Compound, Space group, Case, Functional, Result
zinc-blende AlAs, F-43m, "biaxial ε∥ = -1%, (001) plane", PET-OMat-S (machine-learned potential), E(ε) − E(0) 1.665 meV atom⁻¹; ⟨σ∥⟩ (tension positive) -1.122 GPa
F6MgSrZn, P312, "biaxial ε∥ = -1%, (0001) plane", PET-MAD-S 1.6+D3(BJ) (machine-learned potential), E(ε) − E(0) 0.996 meV atom⁻¹; ⟨σ∥⟩ (tension positive) -1.182 GPa
KNaCdSnS4, I-4, +2.25% shear strain between [100] and [001], PET-OMat-S (machine-learned potential), E(ε) − E(0) 0.574 meV atom⁻¹; shear stress τ 0.287 GPa
B1 OZn, -, uniaxially strained by -0.75% along [001], LDA+U, E(ε) − E(0) 0.319 meV atom⁻¹; σ_uniaxial (tensile > 0) -1.418 GPa